First-principles data

Compound	Space group	System	Functional	Remark	Result	experiment
ordered Si<sub>0.5</sub>Ge<sub>0.5</sub>C	P-4m2	nitrogen substitutional on carbon (next to 4 Si), 1 out of 16	LDA	doubtful	net magnetic moment of the simulation cell (spin only) 0.000 Bohr magnetons; maximum local spin moment 0.000 Bohr magnetons	-
Ge(101) slab	I4/mmm	10.3 Å layer with hydrogen surface passivation	AM05	-	computed lowest direct bandgap 1.464 eV	-
TiTaSi<sub>2</sub>(11-20) slab	R-3m	film 5.4 angstroms in thickness	PBE	-	E<sub>vac</sub> − E<sub>F</sub> 4.4 eV	-
rhombohedral Al<sub>4</sub>C<sub>3</sub>	R-3m	-	LAK	-	computed width of the largest electronic gap close to E<sub>F</sub> 1.938 eV; computed HOMO-LUMO energy gap ΔE<sub>HL</sub> 1.938 eV	band gap = 3.0 eV (approximate value)
CdI<sub>2</sub>	-	aluminum substitutional on cadmium in a sheet, doped with 8.33% aluminum, biaxially strained in-plane by +2.25%	PBEsol	-	geometric thickness (center to center of the outermost atoms) 3.351 Å; mean dopant–neighbour distance over the 6 closest atoms 2.830 Å; areal strain based on area per atom 0.000 %	-
SrCaSi	Pnma	(001) surface, 4.5 Å film	PBEsol	-	conduction band minimum below the vacuum level 2.0 eV	-
Li<sub>2</sub>CaTa<sub>2</sub>O<sub>7</sub>	I4/mmm	-	PBEsol	-	computed electronic band gap 2.1 eV	-
VSnS<sub>4</sub>	P2/m	isolated sheet, 1-layer	LDA	-	cleavage energy E<sub>cl</sub> 0.4 J/m^2	-